DFT results

r2SCAN+rVV10 gives K3PaSc2Se6 [C2/m] a ΔEf of -1.8 eV/atom. r2SCAN+rVV10 gives C13H11NS2 [P-1] a ΔEf of 0.1 eV/atom.